Computed values

We ran LDA on Pb2ZrTiO6 in P4/mmm, #123 (pressure: 7.5 GPa) and found that its hole mass (harmonic mean over directions) is 0.397 m_e.
When TiSn2GeO8 in Cmm2, #35 is calculated with TASK, the hole mass (harmonic mean over directions) is 1.432 m_e.
We ran r2SCAN on a nanosheet of SnSe (in-plane strain: +2%, biaxial) (remark: doubtful: it relaxed to a cell whose proportions differ from the given one's by over 8%) and found that its hole mass (harmonic mean over directions) is 0.303 m_e, its energy relative to the unstrained cell is 4.895 meV/atom and its mean in-plane stress, positive in tension is 0.783 N/m.
When ordered Ge0.4Si0.6 in C2/m, #12 is calculated with PBEsol, the hole mass (harmonic mean over directions) is 0.165 m_e.
We ran PBE on MgCdZn4O6 in P2/m (+1.6% biaxial strain in the (001) plane) (remark: doubtful) and found that its hole mass (harmonic mean over directions) is 0.736 m_e.
We ran PBEsol on ordered Ge0.2Si0.8 in R3m, #160 (+2% isotropic strain within the (10-10) plane) (remark: doubtful: the gap is so narrow that the bands may be inverted) and found that its hole mass (harmonic mean over directions) is 0.170 m_e.
We ran rSCAN on TiO2 in P3121 (-1% uniaxial strain along [0001]) (remark: doubtful) and found that its hole mass (harmonic mean over directions) is 1.696 m_e. In experiments on unstrained TiO2 (anatase, I41/amd), the hole mass is 0.8 m_e.
We ran PBEsol on alpha-quartz GeO2 in P3_221, #154 (remark: doubtful) and found that its hole mass (harmonic mean over directions) is 5.046 m_e.